With MACE-MPA-0 (machine-learned potential), we obtain for Al4PdNiMn2 (#47) (under biaxial strain of +1.5% in the (001) plane) a volume of 13.4 Å^3/atom. With DFT (PBEsol), we obtain for CrCo2 (Cmcm) a formation energy per atom of -0.02 eV atom⁻¹. With r²SCAN+D3(BJ), we obtain for C6H2B2Cl2Se4 (#2) (under biaxial strain of -2% in the (001) plane) a maximum first-shell Se–neighbour separation r_max of 1.927 angstrom. With HSE06 hybrid DFT, we obtain for Co3Ti2Ge (#194) (lattice fixed to that of Hf2Co3Ge) an average DOS within approximately ±0.4 eV of the Fermi level of 0.655 states/eV per atom. Calculations on C18H10Te4 (P-1) with SevenNet-0+D3(BJ) (machine-learned potential) yield a volume of 13.5 Å^3/atom. With r2SCAN meta-GGA, we obtain for V7Mo2 (C2/m) (at 6 GPa) a maximum first-shell V–neighbour separation r_max of 3.022 angstrom and a ΔV/V_0 of -2.668 %. Calculations on NaMgRbTe2 (#119) with PET-MAD-S 1.6 (machine-learned potential) yield a VRH shear modulus G of 8.07 GPa, an E_VRH of 21.03 GPa, a C11 of 41.59 GPa, a C12 of 8.55 GPa, a C13 of 7.70 GPa and a C33 of 30.40 GPa. Calculations on Ca4SbBr5 (#12) with PBEsol+D3(BJ) yield an average electron effective mass of 0.51 mₑ.